Simulation summary

| crystal | symmetry | system | theory | longitudinal elastic constant c_l (input to AMSET) [GPa] |
|---|---|---|---|---|
| ordered Sn0.75Ge0.25Te | R3m, #160 | temperature: 600, bands: hse06, carriers: electrons, doping: 19 | strained cells' stresses (r2SCAN) | 55 |
| NaCu3HfSe4 | P-43m, #215 | temperature: 900, bands: hse06, carriers: electrons, doping: 19 | strained cells' stresses (r2SCAN) | 59 |
| TlAgBi2Se4 | R-3m | temperature: 600, bands: hse06, carriers: electrons, doping: 19 | strained cells' stresses (r2SCAN+rVV10) | 76 |
| Rb2InGaTe4 | I-42m | temperature: 600, bands: hse06, carriers: electrons, doping: 19 | strained cells' stresses (r2SCAN+rVV10) | 39 |
| BaThTe3 | Pnma, #62 | temperature: 900, bands: hse06, carriers: holes, doping: 19 | strained cells' stresses (r2SCAN) | 47 |
| Te2Se | P2_12_12, #18 | temperature: 300, bands: hse06, carriers: holes, doping: 19 | strained cells' stresses (r2SCAN) | 18 |
| BaHfTe3 | Pnma, #62 | temperature: 600, bands: hse06, carriers: electrons, doping: 19 | strained cells' stresses (r2SCAN+rVV10) | 83 |
| Sb2TeS2 | Pnma, #62 | temperature: 900, bands: hse06, carriers: holes, doping: 19 | strained cells' stresses (r2SCAN+rVV10) | 34 |
| Sr4BiAsO | I4mm | - | strained cells' stresses (r2SCAN+rVV10) | 85 |
| BaCu2O4 | I4_1/a, #88 | temperature: 900, bands: hse06, carriers: electrons, doping: 19 | strained cells' stresses (r2SCAN) | 157 |
| full-Heusler Sr2AuBi | - | temperature: 600, bands: hse06, carriers: electrons, doping: 19 | strained cells' stresses (r2SCAN+rVV10) | 71 |
| CsCu2NbTe4 | C2, #5 | temperature: 300, bands: hse06, carriers: electrons, doping: 19 | strained cells' stresses (r2SCAN+rVV10) | 36 |
| antimony(III) bromide | Pnma, #62 | - | strained cells' stresses (r2SCAN+rVV10) | 18 |
| TlScSe2 | R-3m | temperature: 900, carriers: electrons, doping: 19 | DFT-r2SCAN | 86 |
| Y3Au3Sb4 | I-43d, #220 | temperature: 600, carriers: holes, doping: 19 | strained cells' stresses (r2SCAN+rVV10) | 151 |
| LiHg2InTe4 | I-4, #82 | temperature: 600, bands: hse06, carriers: holes, doping: 19 | strained cells' stresses (r2SCAN) | 50 |
| AgCu3O2 | R-3m, #166 | temperature: 600, bands: hse06, carriers: holes, doping: 19 | strained cells' stresses (r2SCAN+U) | 102 |
| AgGaTeS | Pna21 | temperature: 900, bands: hse06, carriers: electrons, doping: 19 | strained cells' stresses (r2SCAN) | 79 |
| CdSb2 | I4122 | temperature: 300, carriers: holes, doping: 19 | strained cells' stresses (r2SCAN+rVV10) | 57 |
| KMo2O4 | P1, #1 | temperature: 900, bands: hse06, carriers: electrons, doping: 19 | strained cells' stresses (r2SCAN) | 158 |
| CaPo | Fm-3m | temperature: 300, bands: hse06, carriers: electrons, doping: 19 | strained cells' stresses (r2SCAN+rVV10) | 69 |
| ordered Mg0.25Cd0.5Zn0.25Sb | Pc, #7 | temperature: 600, bands: hse06, carriers: holes, doping: 19 | strained cells' stresses (r2SCAN) | 78 |
| KBaYWO6 | F-43m | temperature: 900, carriers: electrons, doping: 19 | DFT-r2SCAN | 258 |
| scheelite-type lead(II) tungstate | I4_1/a, #88 | temperature: 900, bands: hse06, carriers: electrons, doping: 19 | strained cells' stresses (r2SCAN+U) | 111 |